Calculated properties

Pt2Se3S (P-3m1, no. 164) | r2SCAN+rVV10 | computed band-gap energy: 0.1 eV
Hf2Ta4Os2Rh5Sb5Te2 (C2), (421) surface | r²SCAN (remark: may be polar) | surface formation energy: 1.7 J/m^2
MgZn3Se4 (P-43m, no. 215) | DD-RSH-CAM with spin-orbit coupling | computed band-gap energy: 3.3 eV
(100) rock-salt titanium(III) nitride surface, slab: large | r²SCAN | Ead of H using r²SCAN: 0.25 eV
Zr16N17 (R-3m, no. 166) | r²SCAN | formation enthalpy: -1.9 eV per atom
B7AsO12 (P2_1/c, no. 14) | r2SCAN, harmonic | frequency of the lowest-lying optic mode at the Brillouin-zone centre (r²SCAN, imaginary taken as negative): 27 cm-1 | frequency of the top phonon branch at Γ at the r2SCAN level, ignoring LO-TO splitting: 1560 cm-1 | lowest r2SCAN vibrational frequency among modes that double the unit cell (negative for an imaginary mode): 13 cm-1 | r²SCAN minimum phonon frequency (negative if imaginary, otherwise set to 0): 0 cm-1 | highest frequency in the r²SCAN phonon dispersion: 1560 cm-1 | ⟨ωph⟩ (r2SCAN): 671 cm-1
LiNi16Ge15 (Pm, no. 6) | r²SCAN | ρ_calc: 7.99 g/cm3 | ΔE vs. competing phases: 22 meV/atom | cohesive energy: 4.45 eV per atom | D(EF): 0.26 per eV per atom
K4Be3O5 (C2/c, no. 15) | r²SCAN | computed band-gap energy: 3.9 eV
CeThO4 (Cmmm, no. 65) | HSE06 | computed smallest direct gap: 3.96 eV | ρ_calc: 7.40 g/cm3 | ΔE vs. competing phases: 182 meV/atom
Y2ScIrW2O12 (P21) | r²SCAN | V/N: 12 A^3/atom
Ag2MoO4 (Cmcm) | r2SCAN+rVV10 | ρ_calc: 6.00 g/cm3 | ΔE vs. competing phases: 28 meV/atom | cohesive energy: 4.69 eV per atom; vs measured: Ag2MoO4 (cubic, Fd-3m): density = 6.18 g/cm³ (298 K)
BaCdSiSe4 (I222, no. 23) | r2SCAN+rVV10 | net magnetic moment μ: 0.0 Bohr magnetons per atom
orthorhombic dicalcium germanide | r²SCAN | bulk modulus B0: 38 GPa
LaReO4(CO3) (P21) | r2SCAN+rVV10 | net magnetic moment μ: 0.0 Bohr magnetons per atom
La4BiAs3 (I4/mmm, no. 139) | r2SCAN+rVV10 | modulus of elasticity in shear: 41 GPa | E: 101 GPa
Nb3ReOs (R-3m), (10-10) surface | r²SCAN | surface formation energy: 3.1 J/m^2
Mg25Al2O28 (C2/m, no. 12) | r²SCAN | V/N: 9 A^3/atom
LaZnPO (P4/nmm, no. 129) | HSE06 | computed smallest direct gap: 1.43 eV | computed SOC-corrected band gap: 1.39 eV; vs measured: band gap = 1.5 eV (approximate)
Ti2Os3As (P-3m1, no. 164) | r²SCAN | modulus of elasticity in shear: 122 GPa | E: 314 GPa
TbNiIn (P-62m, no. 189) | r²SCAN | ρ_calc: 9.20 g/cm3 | ΔE vs. competing phases: 5 meV/atom | D(EF): 0.93 per eV per atom
Ti5C4N (R-3m, no. 166) | r²SCAN | bulk modulus B0: 269 GPa
Os3S8 (R-3, no. 148) | r²SCAN | formation enthalpy: -0.3 eV per atom
Hf3TaMo4C8 (P63/mmc) | r²SCAN | net magnetic moment μ: 0.0 Bohr magnetons per atom
YNi4Ge (P-6m2), (11-21) surface | r²SCAN (remark: on (11−21), N next to Ni and Y, H to Ni) | dissociation barrier of adsorbed NH3 (r2SCAN): 0.71 eV | r2SCAN transition-state energy for NH3 dissociation: -0.48 eV
NiTe2O5 (C2/c, no. 15) | r2SCAN+U | ρ_calc: 5.05 g/cm3 | ΔE vs. competing phases: 15 meV/atom; vs measured: NiTe2O5 (Pnma): density = 5.71 g/cm³ (single crystal)
Cu2ZnSiSe2S2 (C2, no. 5) | HSE06 | computed smallest direct gap: 2.06 eV
Hf2TaNbC4 (I-4m2) | r²SCAN | V/N: 12 A^3/atom
Sc4GaS2 (Cmcm, no. 63) | r²SCAN | formation enthalpy: -1.5 eV per atom
Pt5Zn2Ge (Pbam, no. 55) | r²SCAN | ρ_calc: 16.68 g/cm3 | ΔE vs. competing phases: -15 meV/atom | cohesive energy: 4.91 eV per atom | D(EF): 0.16 per eV per atom
(100) NiRu3IrPt2 surface (Pnma, no. 62) | r²SCAN | Ead of F using r²SCAN: 0.96 eV
Ba2NiNbO6 (R-3m) | r2SCAN+U | bulk modulus B0: 134 GPa
Ca6La5InGa18O6S36 (P1, no. 1) | HSE06 | computed band-gap energy: 2.5 eV